Simulation summary

| Formula | Space group | Case | Functional | Remark | Result |
|---|---|---|---|---|---|
| bare β-Si3N4(0001) | - | band of the scissor of CH2 bonded to C and N (mixed with the antisymmetric deformation of CH3 bonded to C; the higher in wavenumber of 2 such; one mode per cell) at the reacting site after the step Hf(NEtMe)4 → Hf(NEtMe)3* + NEtMe*, 1.5 nm² cell | GGA-PBEsol | not checked against measurements; the product may have lower forms | surface-normal component of the infrared intensity per cell 6.3 km/mol |
| gaseous IrCl3(NH2) | - | name: amidotrichloroiridium | ωB97M-V without VV10//ωB97X-D3(BJ) | not checked against measurements | rotationally averaged electronic polarisability in the static limit 15.5 Å^3 |
| clean Cu(111) | - | B atom (bonded to 3 Br, and to 3 Cu of the surface) of intact adsorbed BBr3, surface coverage 1.14 nm⁻² | r2SCAN+rVV10 | at best metastable, as a reacted form is lower | d_min(B–Br) 2.07 Å; max. B-Br bond distance 2.08 Å; distance from B to the nearest surface Cu atom 2.24 Å; longest B–Cu(surf) bond length 2.26 Å; height above the topmost non-hydrogen atom of the adsorbate-free surface 1.8 Å |
| molybdenum monophosphide (MoP) | P-6m2, No. 187 | unsupported Ø 0.58 nm nanowire with [2-1-10] axial orientation, made, 6-atom Mo3P3 repeat unit | r2SCAN meta-GGA | this method missed its lab check on elements' work functions; magnetic here, unlike the bulk, perhaps spuriously | workfunction ϕ 4.27 eV |
| gas-phase ligand substitution of the iridium acetylacetonate complex Ir(acac)(CO)2 with SiH2I2 yielding IrI(CO)2 and SiH2IOC(CH3)(CHC(CH3)(O)) | - | acac: acetylacetonate | transition-state theory with Eckart tunneling on r2SCAN-D4//ωB97X-D3(BJ) | not checked against measurements | log10 of the high-pressure-limit rate constant (cm³ molecule⁻¹ s⁻¹) at 100 °C -26.6; log10 of the high-pressure-limit rate constant (cm³ molecule⁻¹ s⁻¹) at 200 °C -24.3; log10 of the high-pressure-limit rate constant (cm³ molecule⁻¹ s⁻¹) at 300 °C -22.8; log10 of the high-pressure-limit rate constant (cm³ molecule⁻¹ s⁻¹) at 400 °C -21.7 |
| amorphous Ga-Zn mixed oxide with a molar Ga-to-Zn ratio of 5:1 | - | Ga atom (bonded to 4 O; 3.33 Å from the defect) at interstitial H (charge -1; as H on metal; nearest metals Ga at 1.6 Å, Ga at 2.1 Å, Ga at 3.0 Å, Ga at 3.1 Å and Zn at 3.3 Å) | HSE06 on r2SCAN geometries | such values missed their lab check; a learned potential made the glass; usually not the lowest form at this charge; includes a lasting rearrangement of the glass | ⁷¹Ga quadrupolar coupling constant C_Q -15.9 MHz |
| an isolated pair of neutral Te and Cs atoms | - | lowest electronic state found, relative to the separate atoms | scalar-relativistic LDA | not checked against measurements | potential energy of interaction with the atoms 1.4 Å apart 75.91 eV; potential energy of interaction with the atoms 1.5 Å apart 53.21 eV; potential energy of interaction with the atoms 1.6 Å apart 37.05 eV; potential energy of interaction with the atoms 1.8 Å apart 17.69 eV; potential energy of interaction with the atoms 2 Å apart 7.760 eV; potential energy of interaction with the atoms 2.2 Å apart 2.454 eV |
| W on Ga's site with added H near the interface of amorphous SiO2 on amorphous InGaZnO4 (model 2) | - | within non-crystalline InGaZnO4, 6.8 Å from interface no. 1 | HISS | one site in one model; includes a wider rearrangement of the stack; an unsure charge correction; not checked against measurements | energy required to remove the H atom to a free atom, with the Fermi level at the VBM of amorphous InGaZnO4 6.51 eV; energy gain on capture of a free H atom (positive if bound), Fermi level at the centre of the a-InGaZnO4 gap 4.73 eV; binding energy of H relative to a free H atom (positive if bound), Fermi level at the CBM of amorphous InGaZnO4 2.96 eV |
| Ga2O3 with an amorphous structure | - | Ga atom (neighbours O at 1.82, 1.84, 1.88 and 1.88 Å; nearest metal Ga at 3.11 Å; 4.18 Å from the defect) at an O vacancy (charge +1; the missing O was bonded to 3 Ga; nearest metals Ga at 1.7 Å, Ga at 2.5 Å, Ga at 2.6 Å, Ga at 3.6 Å and Ga at 3.6 Å) | HSE06 on r2SCAN geometries | not checked against measurements; a learned potential made the glass; this method's Ga and In couplings were 30 to 70% too small in two measured radicals; the isotropic part lacks core polarization; this form is never the stable one in HSE06 | A_iso(⁶⁹Ga) 73.4 MHz; ⁶⁹Ga hyperfine tensor principal component with the smallest absolute value 70.6 MHz; ⁶⁹Ga hyperfine tensor eigenvalue of second-largest magnitude 71.0 MHz; ⁶⁹Ga hyperfine principal value (largest in magnitude) 78.6 MHz |
| gaseous TiF⁻ | - | triplet, anion of: titanium monofluoride | ωB97X-D3(BJ) | - | zero-point energy correction 0.035 eV; harmonic frequency ωe 563 1/cm |
| the reaction Ni(CH3CH(CH3)NC(CH3)NC(CH3)CH3)* → Ni* + CH3CH(CH3)NC(CH3)NC(CH3)CH3* on Al/Ni-terminated NiAl(110) | - | - | rev-vdW-DF2 | - | dTS(Ni-N), breaking bond 2.52 Å; magnitude of the imaginary vibrational wavenumber at the saddle point, slab kept rigid 76 1/cm; Bader charge on the adsorbate in the transition state (net) -1.91 e; zero-point energy correction to the forward activation energy -0.03 eV |
| body-centered cubic molybdenum | - | migration of the Pd_Mo–V_Mo pair, path: the lowest for long-range travel | r2SCAN meta-GGA | - | migration barrier Em 1.44 eV |
| H-terminated Si0.5Ge0.5(100)-(2×1) with one H per dimer atom | - | etch step (*Ge)(*GeH)(*Si)SiF + HF(g) + H2O(g) → (*Ge)(*GeH)SiF2 + *SiH + H2O(g) (HF breaking the Si-Si back bond, with H2O as the proton's relay), initial coordination shell of Si: F at 1.61 Å, Si at 2.36 Å, two Ge at 2.40 and 2.46 Å, rupture of the 2.36 Å bond, supercell area 1.22 nm² | HSE06-D3(BJ)//r2SCAN+rVV10 | its k-points omit Γ, so the gap may be too wide; one random arrangement of the alloy | computed thin-slab bandgap (before the etch step, surface states included) 2.02 eV; highest occupied orbital energy of the initial slab on the absolute vacuum scale -5.46 eV; vacuum-referenced lowest unoccupied eigenvalue of the slab prior to the step -3.44 eV; computed band gap Eg of the thin slab after reaction (surface states included, any gas-phase product removed) 2.17 eV; top of the slab's occupied states relative to vacuum at the end of the step, with any evolved gas removed -5.61 eV; slab LUMO energy vs. vacuum after reaction, with any gas-phase product removed -3.45 eV |
| Pca2₁ ZrO2 with 6.25% Si on the cation sites | - | polar-phase (001) in-plane lattice, ε∥ = +1%, this phase in its lowest-energy epitaxial orientation, single quasirandom Zr30Si2O64 supercell | HSE06 on r2SCAN+rVV10 geometries | not checked against measurements; the best-oriented polar phase is strongly distorted | computed E_gap (counting any defect levels) 5.4 eV |
| interface between bcc W(110) and CsCl-structured NiAl(110) | - | stacking from bottom to top, 6:4 coincidence cell, strain ≤ 2.2%, close-packed rows rotated by 16° from one crystal to the next | r2SCAN meta-GGA | this method missed its lab check; an idealized interface | Wad of the W/NiAl interface with W below 4.01 J m⁻² |
| GeCl2⁻ formation by electron attachment to gas-phase GeCl2Br with loss of a neutral bromine atom | - | - | ωB97M-V//ωB97X-D3(BJ) | not checked against measurements | thermochemical threshold at 0 K -0.16 eV |
| hydroxylated m-HfO2(-111) surface (OH coverage: 2.3 nm⁻² terminal, 2.3 nm⁻² bridging) | - | band of the rock of CH3 bonded to N (the 2nd highest in wavenumber of 3 such; one mode per cell) at the reacting site after the step O-H* + SiMe2(NMe2)2 → O-SiMe2(NMe2)* + HNMe2, computational cell 1.3 nm² in area | rev-vdW-DF2 | such values missed their lab check in r2SCAN+rVV10; the product may have lower forms | harmonic vibrational wavenumber ν̃ 1148 1/cm |
| amorphous In-Ga-Zn oxide (In:Ga:Zn = 3:2:1) | - | In atom (bonded to 5 O; 3.52 Å from the defect) at an O vacancy holding one H (charge +1; as H on metal; the missing O was bonded to 2 In and 2 Ga; nearest metals Ga at 2.1 Å, In at 2.2 Å, In at 2.2 Å, Ga at 2.4 Å and In at 3.5 Å) | r2SCAN meta-GGA | such values missed their lab check, which had only other elements; a learned potential made the glass | quadrupole coupling constant C_Q of ¹¹⁵In 285 MHz; quadrupolar asymmetry parameter ηQ 0.26 |
| the gas-phase protolysis TiF4 + CH3OH → Ti(CH3O)F3 + HF | - | - | transition-state theory with Eckart tunneling on r2SCAN-D4//ωB97X-D3(BJ) | the same calculation in ωB97M-V missed its lab check on rates | log10 of the high-pressure-limit rate constant (cm³ molecule⁻¹ s⁻¹) at 100 °C -14.9; log10 of the high-pressure-limit rate constant (cm³ molecule⁻¹ s⁻¹) at 200 °C -14.6; log10 of the high-pressure-limit rate constant (cm³ molecule⁻¹ s⁻¹) at 300 °C -14.4; log10 of the high-pressure-limit rate constant (cm³ molecule⁻¹ s⁻¹) at 400 °C -14.2 |
| decomposition of surface-bound CH3NHCH2 to surface-bound CH3NHCH and hydrogen adatom on Ru(10-11) | - | - | optB88-vdW//rev-vdW-DF2 | not checked against measurements | reaction energy for separately adsorbed reactants and products -0.30 eV |
| an adlayer of SiCl on Si-terminated ZrSi2(021) (axes c < a < b) | - | 0.92 nm² cell | r2SCAN+rVV10//rev-vdW-DF2 | not checked against measurements; lies above a mixture of thinner and denser layers in rev-vdW-DF2 | E_f/adsorbate (mean) at 4.4 per nm², gas references SiH4, HCl and H2 -1.31 eV |
| amorphous In-Ga-Zn-O (In:Ga:Zn = 3:1:2) | - | O atom (neighbours Zn at 1.87 Å (which has 4 O), Ga at 1.97 Å (5 O), In at 2.13 Å (6 O), In at 2.34 Å (7 O)), pristine structure from quench run 6 | LAK ΔSCF on r2SCAN geometries | not checked against measurements; a learned potential made the glass | oxygen 1s core-level binding energy minus its mean value in the film without defects 0.18 eV |
| gas-phase reaction Ru(C6H6) + C6H5OH → RuH(OC6H5)(C6H6) | - | second reactant: a molecular model of a phenolic hydroxyl; surface modeled: an oxidised carbon mask, or a resist | ωB97M-V//ωB97X-D3(BJ) (ωB97X-V for some structures) | not checked against measurements; another of the model's groups binds in the highest saddle, which may lie too low | TS enthalpy relative to isolated reactants (triplet surface, T = 298 K) 21.1 kJ/mol |
| IGZO (ZnInGaO4) | R3m, No. 160 | Na replacing Zn | HSE06 hybrid DFT | a lower state may be missing; the carriers may be the host's own; a charge may not be stable; a further charge may be stable; not checked against measurements | highest stable charge state 1 e |